DFT results

compound & symmetry & case & method & remark & A_iso(¹¹⁵In) [MHz] & anisotropic ¹¹⁵In hyperfine interaction constant b (A∥ = a + 2b) [MHz] \\
\hline
InGaZnO4 & P2/m & Ga on Zn's site next to a vacancy of Zn, Ga and Zn ordered in rows, charge 0, spin 1/2, about Cs symmetry, nucleus: In with 6 O at 2.12 to 2.22 Å, 2.22 Å from the atom with the most spin & r2SCAN on HSE06 geometries & this charge is never the stable one; the isotropic part lacks core polarization & -151 & 0.51 \\
bixbyite In2O3 & Ia-3 & Ca on In's site, charge 0, spin 1/2, on the In site with 6 O at a mean 2.18 Å, about C1 symmetry, nucleus: In with 6 O at 2.12 to 2.24 Å, 2.23 Å from the atom with the most spin & PBEsol on HSE06 geometries & a lower, rearranged state exists; the isotropic part lacks core polarization & -69.6 & -2.49 \\